First-principles data

r2SCAN+rVV10 run on α-cristobalite SiO₂(101) slab bearing 4.9 single silanols (≡Si-OH) per square nanometer of surface, band of the torsion of OH bonded to Si (one mode per cell) at the reacting site after the step Hf-O-H* + SiMe3(NMe2) → Hf-O-SiMe3* + HNMe2 (earlier: HfCl4 binds at O-H and loses Cl as HCl, then H2O replaces the grafted group's Cl with OH, releasing HCl (three times)), lateral cell size 1.6 nm² (remark: the product may have lower forms) finished: band composition (share of the assigned motion) = 62 %